Formula  Space group  Case  Theory  Heat of formation [eV per atom]  lab value
aragonite-type SrCO₃  -  on the r2SCAN structure  RPA  -2.47  formation enthalpy = -291.9 kcal/mol, or -2.532 eV/atom (strontianite, 298 K)
B2 ScCu  Pm-3m  -  optB88-vdW  -0.33  -
cubic Laves phase YFe₂  -  -  BLYP  -0.12  -
PrPt  Pnma  -  PET-OMat (a learned potential that was trained on PBE), at its own relaxed structure and not DFT's  -1.09  PrPt (Cmcm): formation enthalpy = -206.9 kJ/mol, or -1.072 eV/atom (298 K, high temperature calorimetry)